* AlOs (space group Pm-3m), Pd in solid solution, element-rich limits at μi = μi(pure element) or where a vacancy formation energy reaches zero, other compounds neglected: PBEsol on r2SCAN geometries (remark: the same calculation in r2SCAN missed its lab check; this route is in doubt) activation energy for Os-vacancy-mediated diffusion at equilibrium under Os-rich conditions, referenced to the most stable site 4.33 eV, Os-rich equilibrium activation enthalpy of diffusion via V_Al, with its most stable site as the zero of energy 8.48 eV, Al-rich equilibrium activation enthalpy of diffusion via V_Os, with its most stable site as the zero of energy 3.62 eV, activation energy for Al-vacancy-mediated diffusion at equilibrium under Al-rich conditions, referenced to the most stable site 10.60 eV